crystal & case & theory & remark & result \\
\hline
the reaction Mo(CH3C(CH2)(CH3)N)* → Mo* + CH3C(CH2)(CH3)N* on Si-terminated hexagonal MoSi2(10-11) & - & r2SCAN+rVV10//rev-vdW-DF2 & the same calculation in rev-vdW-DF2 missed its lab check; the saddle has no imaginary mode on a rigid slab; the surface itself rearranges; the barrier may be too low, as DFT didn't follow the whole path; a much lower path may exist & E$_{TS}$ − E$_{IS}$, with the adsorbed reactant as initial state 1.71 eV \\
H-transfer step from adsorbed CH$_3$CHC(C)O to the Ru(10-15) surface, CH$_3$CHC(C)O* → CH$_2$CHC(C)O* + H* & - & rev-vdW-DF2 & this method missed its lab check & E$_{TS}$ − E$_{IS}$, with the adsorbed reactant as initial state 0.43 eV \\
the reaction Al(CH3CH(CH2)CH3)2(iPr-amd)* → Al(CH3CH(CH2)CH3)2* + iPr-amd* on Al/Ni-terminated NiAl(110) & iPr-amd: N,N'-diisopropylacetamidinate & r2SCAN+rVV10//rev-vdW-DF2 & the same calculation in rev-vdW-DF2 missed its lab check; a much lower path may exist; only an estimate, as no saddle converged & E$_{TS}$ − E$_{IS}$, with the adsorbed reactant as initial state 1.43 eV; energy of the activated complex relative to the reactant in the gas phase 0.26 eV \\
H-transfer step from adsorbed Mo(CH$_2$CHCH$_2$) to the Mo(321) surface, Mo(CH$_2$CHCH$_2$)* → Mo(CH$_2$CCH$_2$)* + H* & - & r2SCAN+rVV10//rev-vdW-DF2 & the same calculation in rev-vdW-DF2 missed its lab check & E$_{TS}$ − E$_{IS}$, with the adsorbed reactant as initial state 0.82 eV \\
H-transfer step from adsorbed CH$_2$CHCH to the Co(0001) surface, CH$_2$CHCH* → CHCHCH* + H* & - & optB88-vdW//rev-vdW-DF2 & the same calculation in rev-vdW-DF2 missed its lab check & E$_{TS}$ − E$_{IS}$, with the adsorbed reactant as initial state 0.44 eV \\
the reaction Hhfac* → hfac* + H* on Rh(211) & Hhfac: hexafluoroacetylacetone (enol), hfac: hexafluoroacetylacetonate & RPBE//rev-vdW-DF2 & - & E$_{TS}$ − E$_{IS}$, with the adsorbed reactant as initial state 1.03 eV; energy of the activated complex relative to the reactant in the gas phase 0.61 eV \\
the reaction SiH2Cl2* → SiHCl2* + H* on Ni/Si-terminated NiSi(111) precovered with 1.9 acac per nm² & 1.54 nm² cell, acac: acetylacetonate & rev-vdW-DF2 & this method missed its lab check on clean surfaces' barriers & E$_{TS}$ − E$_{IS}$, with the adsorbed reactant as initial state 0.02 eV; reverse reaction barrier with respect to separately adsorbed products 1.01 eV; energy of the activated complex relative to the reactant in the gas phase -0.50 eV \\
the reaction Co(CH3CH(CH2)NC(CH3)NCH(CH3)CH3)* → Co* + CH3CH(CH2)NC(CH3)NCH(CH3)CH3* on Co/Si-terminated CoSi(100) & - & optB88-vdW//rev-vdW-DF2 & the same calculation in rev-vdW-DF2 missed its lab check; DFT didn't follow the whole path & E$_{TS}$ − E$_{IS}$, with the adsorbed reactant as initial state 1.00 eV \\
dissociation of adsorbed MoNBr$_3$ into adsorbed MoNBr$_2$ and Br on Mo/N-terminated β-Mo$_2$N(001) & - & RPBE//rev-vdW-DF2 & the barrier may be far too high, as the path may not begin at the reactant's lowest pose & E$_{TS}$ − E$_{IS}$, with the adsorbed reactant as initial state 0.28 eV \\
F-transfer step from adsorbed CCF$_2$ to the Ir(111) surface, CCF$_2$* → CCF* + F* & - & optB88-vdW//rev-vdW-DF2 & the same calculation in rev-vdW-DF2 missed its lab check & E$_{TS}$ − E$_{IS}$, with the adsorbed reactant as initial state 0.86 eV \\
surface decomposition of SiH$_2$F* to SiHF* + H* on the Si termination of Mo$_3$Si(110) & - & optB88-vdW//rev-vdW-DF2 & the same calculation in rev-vdW-DF2 missed its lab check & E$_{TS}$ − E$_{IS}$, with the adsorbed reactant as initial state 0.23 eV \\
CH$_3$CH* → CH$_3$* + CH* step on the Si-terminated PtSi(011) surface, indexed with b < a < c & - & RPBE//rev-vdW-DF2 & - & E$_{TS}$ − E$_{IS}$, with the adsorbed reactant as initial state 2.24 eV \\
reaction Al(N(CH3)2)(hfac)* → Al(hfac)* + N(CH3)2* on Al-terminated θ-CuAl2(001) & hfac: hexafluoroacetylacetonate & rev-vdW-DF2 & this method missed its lab check; the barrier may be far too high, as the path may not begin at the reactant's lowest pose & E$_{TS}$ − E$_{IS}$, with the adsorbed reactant as initial state 1.33 eV \\
the reaction AlH3I* → AlH3* + I* on Cu(111) & - & RPBE//rev-vdW-DF2 & a bond is so stretched that an adsorbate may be little more than its pieces & E$_{TS}$ − E$_{IS}$, with the adsorbed reactant as initial state 0.17 eV \\
elementary step CHCC* → CHC* + C* on Al$_3$Sc(111) with mixed Al/Sc termination & - & r2SCAN+rVV10//rev-vdW-DF2 & the same calculation in rev-vdW-DF2 missed its lab check; a much lower path may exist & E$_{TS}$ − E$_{IS}$, with the adsorbed reactant as initial state 1.23 eV \\
the reaction cyclo[CCHCHCHCHCH]* → CHCHCHCHCCH* on N/Ti-terminated TiN(100) & - & optB88-vdW//rev-vdW-DF2 & the same calculation in rev-vdW-DF2 missed its lab check & E$_{TS}$ − E$_{IS}$, with the adsorbed reactant as initial state 2.74 eV \\
scission of surface-bound Rh(C$_2$H$_5$)F$_3$ into surface-bound RhF$_3$ and C$_2$H$_5$ on the Al/Rh termination of RhAl(110) & - & r2SCAN+rVV10//rev-vdW-DF2 & the same calculation in rev-vdW-DF2 missed its lab check; the top lies below the separated reactants or products & E$_{TS}$ − E$_{IS}$, with the adsorbed reactant as initial state 1.25 eV \\